DFT results

Be2PbSiP4 [#82] by PBEsol → lowest ω_opt(Γ) (< 0 if imaginary) 105.1 1/cm, directionally averaged lattice thermal conductivity κL at 300 K 28.43 W/(m K), lattice thermal conductivity perpendicular to the c axis at 300 K 30.27 W/(m K), κL,c(300 K) 24.75 W/(m K), average κL at 300 K (isotopically pure) 28.73 W/(m K)
Sr2CoZnO2Se2 [#156], [11-20] axis strained uniaxially by -1% by CHGNet 0.3.0+D3(BJ) (machine-learned potential) (remark: not the ground state) → lowest ω_opt(Γ) (< 0 if imaginary) 51.36 1/cm